First-principles data

In4GeS3 (I4/mmm), (101) surface, ending in half a plane of InS over InS and InGe / DFT (r2SCAN) / outward displacement of the outermost In atoms relative to the slab centre -0.18 Å / outward displacement of the outermost S atoms relative to the slab centre -0.02 Å
AgTlTe (Pnma), antisite Ag on the Tl sublattice, at the chemical potential limit most favorable to the defect / r²SCAN+rVV10 with HSE06 band edges / ΔEf(q = 0) with the Fermi energy at the VBM 0.63 eV / ΔEf(q = -1) with the Fermi energy at the VBM 1.71 eV / ΔEf(q = -2) with the Fermi energy at the VBM 2.36 eV